* orthorhombic HfZrN₂ [No. 59], (001) plane strained biaxially by -1%: SevenNet-0 (machine-learned potential) energy relative to the unstrained cell 3.303 meV/atom, mean in-plane stress, positive in tension -4.492 GPa